MgHf5N6 (space group C2/m), (010) facet, film thickness 4.7 Å by r2SCAN → near-Fermi-level density of states (DOS, window half-width ≈ 0.2 eV) 0.681 states/eV per atom
LaCoSb2 (space group P4/nmm), (100) facet, film thickness 8.7 Å by HSE06 → near-Fermi-level density of states (DOS, window half-width ≈ 0.2 eV) 0.210 states/eV per atom, spin polarisation near the Fermi level -0.35 %, largest local spin magnetic moment μ_spin 1.842 μB